4H-silicon carbide, ruthenium at an interstitial site (Ru_i), net spin 1 μB at charge -1 and 0 μB at charge -2 by HISS + one-dimensional multiphonon theory with HSE06 coupling (remark: the carrier changes its orbital on the way; such values missed their lab check badly, and real capture can be far faster) => direct multiphonon capture cross-section at 300 K (electron capture at charge -1) 7.4e-17 cm²
monoclinic gallium oxide, vacancy–calcium defect pair (Vac_Ga–Ca_Ga), on the Ga site with 4 O neighbours at a mean 1.84 Å and the Ga site with 6 O neighbours at a mean 2.00 Å, net spin 2 μB at charge 0 and 1 μB at charge -1 by DD-r²SCAN + one-dimensional multiphonon theory with HSE06 coupling (remark: the same atoms are lower as another defect; the host also self-traps holes; from an extrapolated curve; depends on where the coupling is taken; such values missed their lab check badly, and real capture can be far faster) => direct multiphonon capture cross-section at 300 K (hole capture at charge -1) 1e-16 cm²
β-silicon nitride, oxygen–phosphorus defect pair (O_i–P_Si), net spin 1 μB at charge 0 and 0 μB at charge -1 by HSE06 + one-dimensional multiphonon theory (remark: it has rearranged away from the named sites; other routes probably dominate; such values missed their lab check badly, and real capture can be far faster) => direct multiphonon capture cross-section at 300 K (hole capture at charge -1) 9.2e-15 cm², direct multiphonon capture cross-section at 450 K (hole capture at charge -1) 8e-15 cm², direct multiphonon capture coefficient at 300 K (hole capture at charge -1) 1.1e-07 cm³/s, activation energy of the capture cross-section near 300 K (hole capture at charge -1) -0.01 eV
corundum (alumina), substitutional sodium impurity at the aluminum site (Na_Al), net spin 1 μB at charge -1 and 0 μB at charge -2 by DD-r²SCAN + one-dimensional multiphonon theory with HSE06 coupling (remark: from an extrapolated curve; near or past the s-wave limit, so it only shows fast capture; such values missed their lab check badly, and real capture can be far faster) => direct multiphonon capture cross-section at 300 K (hole capture at charge -2) 1.2e-14 cm²
wurtzite gallium nitride in P63mc, No. 186, manganese–fluorine defect pair (Mn_Ga–F_N), net spin 4 μB at charge 0 and 5 μB at charge -1 by r²SCAN + one-dimensional multiphonon theory with HSE06 coupling (remark: one charge is never the lowest (negative U); may be a broken-symmetry spin state; it has rearranged away from the named sites; such values missed their lab check badly, and real capture can be far faster) => direct multiphonon capture cross-section at 300 K (electron capture at charge 0) 5.8e-18 cm²
monoclinic hafnium oxide in P21/c, No. 14, hydrogen–tantalum defect pair (H_i–Ta_Hf), net spin 1 μB at charge +1 and 0 μB at charge 0, in a metastable form at charge +1 by DD-r²SCAN + one-dimensional multiphonon theory with HSE06 coupling (remark: one charge is never the lowest (negative U); a lower electronic state was found; the carrier changes its orbital on the way; one vibration describes it poorly; the host also self-traps holes; such values missed their lab check badly, and real capture can be far faster) => direct multiphonon capture cross-section at 300 K (hole capture at charge 0) 2.4e-19 cm²
wurtzite aluminum nitride, hydrogen–zinc defect pair (H_i–Zn_Al), net spin 1 μB at charge -1 and 0 μB at charge -2 by HISS + one-dimensional multiphonon theory with HSE06 coupling (remark: one charge is never the lowest (negative U); the pair isn't bound at some charges; from an extrapolated curve; other routes probably dominate; such values missed their lab check badly, and real capture can be far faster) => direct multiphonon capture cross-section at 300 K (hole capture at charge -2) 1.2e-20 cm²